r²SCAN+rVV10 run on monoclinic (P21/c) ZrO2 with Si on 3.12% of the cation sites and uncompensated vacancies on 3.12% of the O sites, stress-free, one quasi-random Zr31SiO62 cell finished: average Bader charge per Si atom = 1.90 e, average Bader charge per Zr atom = 2.64 e, average Bader charge per O atom = -1.35 e
r²SCAN+rVV10 run on tetragonal (P42/nmc) HfO2 with Si on 6.25% of the cation sites, clamped to the polar phase's (001) plane at +1% biaxial strain, in its own lowest orientation, one quasi-random Hf30Si2O64 cell (remark: the tetragonal cell is distorted, and is tetragonal only on average) finished: average Bader charge per Si atom = 3.31 e, average Bader charge per Hf atom = 2.73 e, average Bader charge per O atom = -1.38 e
r²SCAN+rVV10 run on polar orthorhombic (Pca21) ZrO2 with Si on 6.25% of the cation sites, (111) film, +1% epitaxial strain, one Zr30Si2O64 SQS supercell (remark: the polar phase is strongly distorted) finished: average Bader charge per Si atom = 3.30 e, average Bader charge per Zr atom = 2.69 e, average Bader charge per O atom = -1.36 e
r²SCAN+rVV10 run on Si:Hf0.5Zr0.5O2, tetragonal P42/nmc, 6.25% cation-site substitution with 1.56% O-site vacancies that are not charge-compensated, zero pressure, one Hf15Zr15Si2O63 SQS (remark: the tetragonal cell is distorted, and is tetragonal only on average) finished: average Bader charge per Si atom = 3.30 e, average Bader charge per Hf atom = 2.74 e, average Bader charge per Zr atom = 2.62 e, average Bader charge per O atom = -1.38 e
r²SCAN+rVV10 run on polar orthorhombic (Pca21) Hf0.5Zr0.5O2 with Si on 6.25% of the cation sites, (111) film, -2% epitaxial strain, one Hf15Zr15Si2O64 SQS supercell finished: average Bader charge per Si atom = 3.31 e, average Bader charge per Hf atom = 2.72 e, average Bader charge per Zr atom = 2.69 e, average Bader charge per O atom = -1.37 e